{"compound": "ordered HgS0.5Se0.5", "space_group": "I-42d", "method": "PET-OMAD-S (machine-learned potential)", "lowest zone-center optical phonon frequency (negative if imaginary) [cm⁻¹]": 15.30}
{"compound": "In3Al3PAs5", "space_group": "P3m1", "method": "M08-HX", "theoretical min. direct gap [eV]": 3.944}